CrRhPd₆ in P4/mmm, no. 123 by DFT-r2SCAN → saturation magnetization 0.11 T, P(E_F) 62 %